Calculated properties

antipolar Pbca phase of HfO2 with Ca and W substituted on 3.12% and 3.12% of the cation sites, respectively, fully relaxed Hf30CaWO64 supercell, one special quasi-random structure / r²SCAN+rVV10 / mean Bader charge of Ca: 1.58 e / mean Bader charge of Hf: 2.73 e / mean Bader charge of W: 3.14 e / mean Bader charge of O: -1.35 e